Computed values

compound, space group, system, method, theoretical largest spacing between adjacent energy levels near the Fermi level [eV], theoretical HOMO-LUMO gap [eV]
monoclinic NbLaCa₂O₆, Pc, "Se on the O site (Se_O) (site 6 of 6), site fraction 1/24", hybrid DFT (HSE06), 4.259, 4.259